Si (Fd-3m), cleavage through a sheet of As on Si sites in the (111) plane, 1.95 As per nm² or 1 per 4 primitive cells of the plane, neutral cell, cut between atomic planes 2.36 Å apart; r²SCAN; largest magnetic moment on any atom after rigid separation by 0.9 Å 0.18 μ_B; largest magnetic moment on any atom after rigid separation by 1.4 Å 0.23 μ_B; largest magnetic moment on any atom after rigid separation by 2.2 Å 0.26 μ_B; max. atomic magnetic moment (rigid cleavage, fully separated) 0.26 μ_B
Re at the Mo(110)/β-Si3N4(0001) coincidence interface, one solute atom per 1.05 nm², matched at 15:2 surface cells, rotated by 19.5°, Si3N4 strained by 3.6% and 1.5%; RPBE (remark: not checked against measurements; an idealized interface, with no sites tried inside the Si3N4); E_seg at the most favorable segregation site, relative to a substitutional site in bulk Mo (negative if bound) -0.42 eV
perovskite SrZrO3 with 4 Sr replaced by Ca in a supercell of 8 formula units, one quasi-random cell, stress-free; r²SCAN+rVV10 (remark: not checked against measurements; the perovskite cell's tilts and polarity may come from its cation order); excess energy over a mechanical mixture of 0.5 perovskite SrZrO3 and 0.5 perovskite CaZrO3 55.7 meV per formula unit
amorphous In-Ga-Zn oxide (In:Ga:Zn = 1:1:2), Ga atom (bonded to 4 O; 2.65 Å from the defect) at an O vacancy (charge 0; the missing O was bonded to 1 In, 1 Ga and 2 Zn; nearest metals In at 1.5 Å, Zn at 2.2 Å, Zn at 2.3 Å, Ga at 2.7 Å and Zn at 3.5 Å); HSE06 on r²SCAN geometries (remark: such values missed their lab check; a learned potential made the glass); gallium-71 quadrupolar coupling C_Q 26.5 MHz
untwisted double-layer WSe2 with staggered AbA BcB stacking order, at +4% biaxial strain, sites lettered from the bottom, anions in capitals; r²SCAN+rVV10 (remark: not checked against measurements); VBM at Γ relative to the vacuum level above -5.064 eV; fraction of the VBM state localized on layer 1 from the bottom 45 %; fraction of the VBM state localized on layer 2 from the bottom 55 %; conduction band edge at K with respect to the vacuum level above the slab -4.358 eV; layer 1 character of the conduction-band minimum (bottom layer = 1) 100 %; layer 2 character of the conduction-band minimum (bottom layer = 1) 0.00 %
gas-phase reaction CH2ICHO → CH2CO + HI; optB88-vdW//PBE0-D3(BJ) (remark: not checked against measurements); ΔH_298K of reaction 49.7 kJ/mol
organosilicate glass (SiCOH) with one methyl group to three Si (modelled as Si30C10O55H30), one H2O molecule, at one cell's bottleneck, in a ring of 13 Si and 13 O atoms, centred 1.35 Å from the nearest atom of the undisturbed glass, closest contact H to O 1.80 Å; r²SCAN on r²SCAN+rVV10 geometries (remark: not checked against measurements; the glass is a bond-switching model; one of the path's saddles is unconfirmed, so the barrier may be too low; a lower path may be missing); energy barrier for permeation from the gas phase to the highest saddle point on the most favourable path through the glass 0.15 eV; activation energy for diffusion, from the most stable site to the top of the easiest path through the glass 0.49 eV
[Zr(CO3)(OH)2(H2O)3]⁰(aq), pentagonal bipyramidal, singlet, ligand bound by 2 O; ligand, in any protonation state: carbonate; B3LYP-D4/C-PCM with no outer waters; maximum harmonic frequency ω_max 3830 cm-1
a shorted capacitor of polar (Pca21) Hf0.5Zr0.5O2 (001) between C-ended TaC(111) electrodes, 8 cation planes thick, ordered alloy, rock-salt TaC strained to fit the film, single domain, polarization counted from cubic fluorite; PBEsol on r²SCAN+rVV10 geometries (remark: the same calculation in HSE06 missed its lab check; an electrode reconstructed; an interface reacted); conduction-band offset from the electrode Fermi level (P away from the interface) 1.90 eV; electron SBH at the interface on the head side of the polarization vector 2.09 eV; hole barrier Φh at the interface with negative bound polarization charge 2.19 eV; EF − EV at the interface that the polarisation points towards 2.01 eV
am-InGaZnO4, In atom (neighbours O at 2.11, 2.11, 2.13, 2.14 and 2.14 Å; nearest metal Ga at 2.98 Å; 2.37 Å from the defect) at an O vacancy (charge +1; the missing O was bonded to 3 In and 1 Zn; nearest metals In at 2.1 Å, In at 2.3 Å, In at 2.4 Å, Zn at 2.4 Å and Zn at 3.0 Å); r²SCAN (remark: not checked against measurements; a learned potential made the glass; it may ionize in a larger cell; this method's Ga and In couplings were 30 to 70% too small in two measured radicals; the isotropic part lacks core polarization; this form is never the stable one in HSE06); isotropic hyperfine interaction with the indium-115 nucleus 280 MHz; principal value of A(¹¹⁵In) with the smallest magnitude 270 MHz; principal value of A(¹¹⁵In) with the second-largest magnitude 270 MHz; A_max(¹¹⁵In) (hyperfine principal value of largest magnitude) 299 MHz
NbSi2(10-12) slab with one Cl atom substituted at the Nb site 3.3 Å below its Si-terminated surface, Cl relaxes off the site; rev-vdW-DF2 (remark: a host atom moved far off its site; metastable, as a structure with a displaced host atom lies lower); height of the chlorine atom over the uppermost atoms of the pristine surface -2.54 Å; distance of Cl from the ideal lattice position 1.17 Å; distance between Cl and the closest Si atom 2.40 Å; distance between Cl and the closest Nb atom 2.56 Å; Bader effective charge of Cl -0.74 e; maximum host-atom displacement Δr_max 1.39 Å
wurtzite ZnO with Sc on 4.17% of the cation sites and compensating vacancies on 2.08% of the cation sites, stress-free, one quasi-random Zn45Sc2O48 cell; GGA-PBEsol (remark: the same calculation in r2SCAN+rVV10 missed its lab check); high-frequency relative permittivity ε∞ perpendicular to c 4.97; ε∞,∥ 5.02
[NiCl3(H2O)3]⁻(aq), octahedral, triplet; B3LYP-D4/C-PCM with no outer waters; length of the Ni–Cl bond 2.412 Å; Ni–O(H2O) bond length 2.166 Å
β-Si3N4(0001) terminated with 6.0 NH2/nm² and 6.0 NH/nm², etch step (*N)2(*NH)SiF + SF4(g) → (*N)2SiF2 + *NH(SF3) (SF4 breaking the Si-N back bond (to *NH)), 1.50 nm² cell; r²SCAN+rVV10 (remark: not checked against measurements); reaction energy with the separated reactants as the zero of energy 3.10 eV
bixbyite In2O3 (Ia-3), Fe on In's site, charge +2, spin 3/2, on the In site with 6 O at a mean 2.18 Å, about S6 symmetry, nucleus: Fe with 6 O at 1.91 Å, part of the defect and with the most spin; PBEsol on HSE06 geometries (remark: transition-metal guests' couplings missed their lab check; the orbital term is left out, and may be large); A_iso(⁵⁷Fe) -13.3 MHz; anisotropic ⁵⁷Fe hyperfine coupling constant b (A∥ = a + 2b) 0.47 MHz
Ca1 Ga1 (Cmcm), r2SCAN structure, axes a < c < b; r²SCAN (remark: the lattice has imaginary phonons at 295 K in one or more functionals); G/A (ballistic) across (111) 0.478 ×10¹⁵ S/m²